First-principles data

compound, symmetry, system, method, result
C54 TiSi2, -, "Hf replacing Ti, 1 in 12", PBE, lattice constant a 4.826 Å; lattice constant b 8.296 Å; lattice constant c 8.598 Å; mean distance from the doped site to its 10 nearest neighbours 2.741 Å; change in volume per atom 1.301 %
(101) L10 NiFe surface, -, 12.3 Å film, r²SCAN, net magnetic moment 1.80 μB/atom
(110) tetragonal CoCuAl2 surface, No. 123, 8.1 Å film, LDA, density of states within about 0.2 eV of the Fermi level 0.563 states/eV per atom; largest spin moment on one atom 0.000 μB
tetragonal Cu3Al, No. 123, -, PBE, density of states within about 0.4 eV of the Fermi level 0.296 states/eV per atom